formula  space group  case  method  remark  ionization potential [eV]
KAuTe2  P4/mbm  (100) surface, 16.1 Å film  DFT (LDA)  -  5.29
gallium orthoniobate  P2/c  (010) surface plane, d_slab = 5.6 Å  EV93  doubtful: the cells may differ in a second way, such as a distortion that only some of them made, so their differences needn't come from the stated change  6.89
RbAgS3  C2/c  (001) surface plane, d_slab = 7.0 Å  DFT-r2SCAN  -  4.76
calcium dioxide  Pna21  (100) surface plane, d_slab = 3.5 Å  DFT-PBEsol  -  5.26
Sr2ScNbO6  P21/c  (010) surface plane, d_slab = 11.4 Å  rev-vdW-DF2  -  6.05
BeZnS2  Pmn21  (100) surface plane, d_slab = 10.8 Å  TASK  -  6.60
InSb2Se  P-1  (100) surface plane, d_slab = 8.0 Å  TASK  -  4.99
monoclinic La2MnNiO6  -  (010) surface plane, d_slab = 8.1 Å  DFT-PBEsol  -  4.82
Cu2NiO3  Pmmn  (100) surface plane, d_slab = 3.9 Å  DFT-HSE06  not the ground state  5.55
BiScTe3  R3m  nanosheet, number of layers: 1  HSE06+D3  doubtful  5.53
MgHg2ZnTe4  R3m  (11-20) surface plane, d_slab = 4.5 Å  DFT-PBEsol  -  5.28
perovskite yttrium orthoscandate  -  (001) surface plane, d_slab = 10.8 Å  DFT-HSE06  -  6.49
RbScTe2  P63/mmc  (11-20) surface plane, d_slab = 8.5 Å  DFT-PBEsol  -  4.36
NaTmS2O8  P21/m  (010) surface plane, d_slab = 6.9 Å  DFT-HSE06  -  8.77
La2FePdO6  R-3  (11-20) surface, 5.6 Å film  r²SCAN+rVV10  not the ground state  5.30
manganese mononitride  I4/m  (110) surface plane, d_slab = 10.5 Å  HSE12  -  5.93